With r2SCAN, we obtain for the (121) face of tantalum cobalt boride Ta2CoB2 in Immm, No. 71 a work function of 4.19 eV.
With r2SCAN, we obtain for the (001) face of Cr-Pd-Ga compound Cr6PdGa4 in P4/mmm, No. 123 a work function of 4.28 eV.
With r2SCAN, we obtain for the (11-24) surface of YAlB4 in P6/mmm a work function of 3.45 eV.
With r2SCAN, we obtain for the (001) face of tungsten silicide WSi in P4/nmm, No. 129 a work function of 4.21 eV.
Calculations on the (20-1) face of vanadium chromium cobalt silicide VCrCo2Si2 in P2_1/m, No. 11 with r2SCAN yield a work function of 4.39 eV.
With r2SCAN, we obtain for Heusler Fe2GaTi (311) a work function of 3.82 eV.
With PBEsol, we obtain for the (111) face of vanadium iron beryllium silicide V2Fe4BeSi in P4/mmm, No. 123 (spin-unpolarized) a work function of 4.25 eV.
With LDA, we obtain for the (001) face of Y-Fe-Ni compound Y3FeNi in C2/m, No. 12 (spin-unpolarized) a work function of 3.12 eV.